Within DFT-r2SCAN, Ca2Zn2Ga (C2/c) is found to have a spectral reflectance R(λ) at 450 nm of 59 %, a spectral reflectance R(λ) at 550 nm of 65 %, a spectral reflectance R(λ) at 633 nm of 70 % and a spectral reflectance R(λ) at 650 nm of 70 %.

ZnFeSiO4·H2O (Cc) was studied in r2SCAN+U shifted to the HSE06 gap, where its RI (long-wavelength limit) equals 1.74, its high-frequency dielectric constant equals 3.04, its refractive index n (λ = 589 nm) equals 1.77, its birefringence Δn at long wavelengths equals 0.009, its birefringence at 589 nm equals 0.010 and its Abbe number (νd) equals 46.

HfZrSnC (P-6m2) was studied in DFT-r2SCAN, where its bulk modulus K equals 142 GPa.

Within DFT-r2SCAN, ZrTiRh2 (Cmcm) is found to have an interband imaginary permittivity ε″ at 0.5 eV of 49, an interband imaginary permittivity ε″ at 0.75 eV of 37, an interband imaginary permittivity ε″ at 1 eV of 35, an interband imaginary permittivity ε″ at 1.25 eV of 33, an interband imaginary permittivity ε″ at 1.5 eV of 28 and an interband imaginary permittivity ε″ at 2 eV of 22.

SrCa3Pd (Pm) was studied in DFT-r2SCAN, where its ρλ along the worst axis equals 34.2 ×10⁻¹⁶ Ω m².

Sr4Au3Sn (Pmm2) was studied in DFT-r2SCAN, where its L* equals 72, its a* (CIELAB colour) equals 3, its CIELAB yellow-blue coordinate b* equals 7 and its CIELAB chroma C* equals 7.

Within DFT-r2SCAN, pyrochlore Bi2Sn2O7 (Fd-3m) is found to have a bulk modulus K of 176 GPa.

Within DFT-r2SCAN, Cs2In2As2O7 (Imm2) is found to have a formation energy relative to the convex hull of 70 meV atom⁻¹, an energy of cohesion of 4.08 eV per atom and a mass density of 4.24 g/cm³.

Within DFT-r2SCAN, CaSc3Ni8 (R3m) is found to have a Ca 3d contribution to N(EF) in states per eV per Ca atom of 0.17, a Sc 3d contribution to N(EF) in states per eV per Sc atom of 0.35 and a Ni 3d contribution to N(EF) in states per eV per Ni atom of 0.61.

SrY2Te4 (Pnma) was studied in r2SCAN+rVV10, where its calculated electronic band gap equals 1.13 eV.

In experiments on U (Cmcm), the shear modulus is 75.8 GPa, the Young's modulus is 205 GPa (polycrystal, 298 K, γ-extruded), the Poisson's ratio is 0.21 (298 K, cast), the density is 18.9 g/cm³ (orthorhombic) and the bulk modulus is 110 GPa (approximate value). α-U was studied in DFT-r2SCAN, where its modulus of rigidity (G) equals 122 GPa, its elastic modulus (E) equals 292 GPa, its Poisson's ratio σ equals 0.20, its mass density equals 20.2 g/cm³, its bulk modulus equals 157 GPa and its universal anisotropy equals 0.75.

Ti4C3N (Pm-3m) was studied in DFT-r2SCAN, where its unscreened free-carrier plasma energy ħω_p equals 4.82 eV, its lowest plasmon energy equals 12.13 eV, its solar absorptance αs (opaque) equals 52 %, its VLT (10 nm film) equals 34 % and its average interband ε₂ between 800 and 2500 nm equals 16.